- Cs2MgSi [#63]: SOGGA lowest optical phonon at the zone centre (negative if imaginary) 37.44 cm⁻¹
- MgZnPb [#194]: HSEsol lowest optical phonon at the zone centre (negative if imaginary) 26.50 cm⁻¹
- Ta5VPtSb [#25]: DFT (PBEsol) lowest optical phonon at the zone centre (negative if imaginary) 57.29 cm⁻¹
- NaLi2AcP2 [#164]: PET-OMat-S (machine-learned potential) lowest optical phonon at the zone centre (negative if imaginary) 97.04 cm⁻¹
- ordered HfNBr0.5I0.5 [#25]: r2SCAN+D3(BJ) lowest optical phonon at the zone centre (negative if imaginary) 46.40 cm⁻¹
- RbGaHf2O6 [#123]: DFT (PBEsol) lowest optical phonon at the zone centre (negative if imaginary) 75.05 cm⁻¹, mean electronic relative permittivity 4.190, long-wavelength refractive index (mean over directions) 2.047
- Sc2InSbO6 [#146]: SevenNet-0 (machine-learned potential) lowest optical phonon at the zone centre (negative if imaginary) 84.69 cm⁻¹
- Ti5Co7 [P-3m1]: SevenNet-l3i5 (machine-learned potential) lowest optical phonon at the zone centre (negative if imaginary) 72.71 cm⁻¹
- NaLaTa2O6 [Fm-3m]: MACE-MPA-0 (machine-learned potential) lowest optical phonon at the zone centre (negative if imaginary) -126.5 cm⁻¹
- ordered Rb1.5K0.5HgPb [#6]: DFT (PBEsol) lowest optical phonon at the zone centre (negative if imaginary) 26.97 cm⁻¹
- Bi3RuSc2O9 [#164]: SevenNet-l3i5 (machine-learned potential) lowest optical phonon at the zone centre (negative if imaginary) -208.4 cm⁻¹
- Ba2CN2H2 [#164]: PET-OMat-S (machine-learned potential) lowest optical phonon at the zone centre (negative if imaginary) 35.70 cm⁻¹